With r2SCAN+rVV10 with HSE06 band edges, we obtain for S vacancy in BiSbS3 (space group Pnma) (site 4c at 0.32 0.25 0.21) (remark: further charges may be stable) a (2+/0) transition level above the valence band of 1.08 eV and a (2+/0) transition level below the conduction band of 0.77 eV.
With r2SCAN+U, we obtain for an ilmenite NiTiO₃(0001) slab (space group R-3, #148) (top layer Ni, then 3 O) a local moment on the nickel atoms nearest the surface of 1.59 μ_B.
Calculations on beryllium replacing aluminum (BeAl) in AgMg₂AlSe₄ (space group I-42m, #121) with r2SCAN+rVV10 with HSE06 band edges (remark: further charges may be stable) yield a (0/-) acceptor level above the valence band of 0.74 eV and a (0/-) acceptor level below the conduction band of 2.17 eV.
With r2SCAN meta-GGA, we obtain for a CuCd₂InS₄(0 0 1) slab (space group I-42m, #121) (top layer half a layer of Cd, then 2 S) a calculated surface electronic gap of 0.60 eV.
With r2SCAN+rVV10 with HSE06 band edges, we obtain for a bismuth-site vacancy (VBi) in Bi₂WO₄(TeO₃)₂ (space group C2/c, #15) (remark: further charges may be stable) a number of unpaired electrons per defect of charge +2 of 1, a number of unpaired electrons per defect of charge +1 of 0.00, a number of unpaired electrons per defect of charge -1 of 0.00 and a number of unpaired electrons per defect of charge -3 of 0.00.
Calculations on an isolated Ir impurity in YbPdIn₂ (space group Cmcm, #63) with r2SCAN meta-GGA (remark: it replaces Pd) yield a solution energy E_sol at solute saturation of -0.01 eV and a solute misfit volume of -1.9 Å³ per solute atom.
With r2SCAN+rVV10 with HSE06 band edges, we obtain for tantalum replacing tungsten (TaW) in WOF₄ (space group I4, #79) (remark: further charges may be stable) a ZPL of the conduction-band-to-defect transition (initial charge state 0) of 3.68 eV, a relaxation energy for electron capture in charge state 0 of 1.99 eV, an avg. phonon energy (e⁻ capture at q = 0) of 41 meV, a lower limit of the Huang-Rhys parameter for electron capture at q = 0 of 48.3, a classical NMP barrier (e⁻ capture, initial charge state 0) of 0.36 eV and an emission peak energy for radiative electron capture in charge state 0 of 1.69 eV.
Calculations on a MgCN₂(10-10) slab (space group P6₃/mmc, #194) (top layer CN₂, then 2 Mg, from the bulk band edges) with HSE06 hybrid DFT yield an electron affinity of 2.02 eV.
With HSE06 hybrid DFT, we obtain for holmium replacing calcium (HoCa) in BaCaGa₄O₈ (space group Imm2, #44) (remark: 4f levels left out) a (+/0) donor level above the valence band of 4.89 eV and a (+/0) donor level below the conduction band of 0.04 eV.
Calculations on promethium replacing mercury (PmHg) in MgHgZn₂S₄ (space group I-42m, #121) with HSE06 hybrid DFT (remark: 4f levels left out) yield a (+/0) donor level above the valence band of 2.65 eV and a (+/0) donor level below the conduction band of 0.03 eV.
With r2SCAN+rVV10 with HSE06 band edges, we obtain for germanium replacing arsenic (GeAs) in BaAgAs (space group P6₃/mmc, #194) (defect formation energy minimized over growth conditions) a formation energy (EF = Eg/2) of 0.07 eV.
With r2SCAN+U, we obtain for a random alloy of Ni0.25Cu0.75Nb2O6 (space group Pbcn) a formation energy of -2.54 eV per atom.